First-principles data

[RPBE] LuSi (Cmcm), V_Lu-V_Si divacancy (remark: the same calculation in r2SCAN missed its lab check on diffusion in compounds): effective energy of formation of the defect at 300 °C, stoichiometric crystal = 3.05 eV
[RPBE] La adatom on the Si-terminated LaSi2(001) surface (ThSi2 structure), unreconstructed surface, lowest-energy termination (remark: not checked against measurements; this ideal face wouldn't be stable in equilibrium): effective formation energy at 300 °C relative to the stoichiometric bulk crystal = 1.91 eV